First-principles data

r²SCAN predicts that Na4GeS4 (space group #114) has an energy separation ΔE to the next valence band of 0.00 eV.

r²SCAN+rVV10 gives NH4BH4 (space group #28) an energy separation ΔE to the next valence band of 0.00 eV.

r²SCAN+rVV10 gives C6H10O3N2·H2O (space group #1) an energy separation ΔE to the next valence band of 0.11 eV.

r²SCAN+rVV10 predicts that K2CuInCl6 (space group #225) has an energy separation ΔE to the next valence band of 0.00 eV.

r²SCAN+rVV10 predicts that C24H30Cl2N2O6 (space group #2) has an energy separation ΔE to the next valence band of 0.02 eV.

r²SCAN+rVV10 predicts that C16H12FeN8 (space group #15) has an energy separation ΔE to the next valence band of 0.00 eV.

r²SCAN+rVV10 gives Sr6N2Te3 (space group R-3c) an energy separation ΔE to the next valence band of 0.30 eV.

r²SCAN gives ThHfN2Se (space group #11) an energy separation ΔE to the next valence band of 0.50 eV.

r²SCAN+rVV10 gives Ba3La2UAs6 (space group C2/m) an energy separation ΔE to the next valence band of 0.09 eV.

r²SCAN gives Ag2Nb4O11 (space group #161) an energy separation ΔE to the next valence band of 0.00 eV.

r²SCAN predicts that KYMo2O8 (space group #60) has an energy separation ΔE to the next valence band of 0.00 eV.

r²SCAN+rVV10 gives ordered CdSe0.75S0.25 (space group #31) an energy separation ΔE to the next valence band of 0.00 eV.

r²SCAN predicts that SrLu2S4 (space group #62) has an energy separation ΔE to the next valence band of 0.07 eV.

r²SCAN predicts that Cs2LiAl3F12 (space group #166) has an energy separation ΔE to the next valence band of 0.00 eV.

r²SCAN+rVV10 gives PbLu2Br2 (space group #166) an energy separation ΔE to the next valence band of 0.00 eV.

r²SCAN gives Sr2HfO4 (space group Pbam) an energy separation ΔE to the next valence band of 0.00 eV.

r²SCAN predicts that AcBiV2O8 (space group I-4m2) has an energy separation ΔE to the next valence band of 0.00 eV.

r²SCAN+rVV10 gives K2SeBr6 (space group #128) an energy separation ΔE to the next valence band of 0.00 eV.

r²SCAN gives Ba2ErBiO6 (space group #12) an energy separation ΔE to the next valence band of 0.00 eV.

r²SCAN predicts that FeMo2Se4 (space group #2) has an energy separation ΔE to the next valence band of 0.12 eV.

r²SCAN predicts that Rb4PmAc3O8 (space group #166) has an energy separation ΔE to the next valence band of 0.00 eV.

r²SCAN gives Na4Ti5O12 (space group P-3) an energy separation ΔE to the next valence band of 0.00 eV.

r²SCAN gives Cs2RbIn9 (space group #119) an energy separation ΔE to the next valence band of 0.34 eV.

r²SCAN gives LaGeN2 (space group #15) an energy separation ΔE to the next valence band of 0.08 eV.

r²SCAN predicts that SnB12H12 (space group C2/c) has an energy separation ΔE to the next valence band of 0.05 eV.

r²SCAN+rVV10 gives Ca3CeTh2P6 (space group C2/m) an energy separation ΔE to the next valence band of 0.00 eV.

r²SCAN+rVV10 gives CuP4Se3I (space group #64) an energy separation ΔE to the next valence band of 0.15 eV.

r²SCAN+rVV10 predicts that NaMgScCl6 (space group #163) has an energy separation ΔE to the next valence band of 0.01 eV.

r²SCAN gives Li2SiSe3 (space group #36) an energy separation ΔE to the next valence band of 0.00 eV.

r²SCAN+rVV10 predicts that TlAg2AsCl6 (space group #146) has an energy separation ΔE to the next valence band of 0.00 eV.

r²SCAN predicts that Cu2GeO3 (space group #9) has an energy separation ΔE to the next valence band of 0.07 eV.

r²SCAN+rVV10 gives Cs2SiB4S9 (space group #5) an energy separation ΔE to the next valence band of 0.31 eV.